{"formula": "In2Ga6N7Sb", "sg": "Pm, #6", "case": "substitutional C on the N site (C_N) (site 5 of 7), 1/14 substitution", "xc": "PBEsol", "electronic DOS in a window of about ±0.4 eV centered on the Fermi energy [states/eV per atom]": 0.086}
{"formula": "Ca2Pd6Ga", "sg": "C2/m, #12", "case": "(0 0 1) facet, film thickness 11.7 Å", "xc": "HSE06", "calculated energy gap [eV]": 0.00}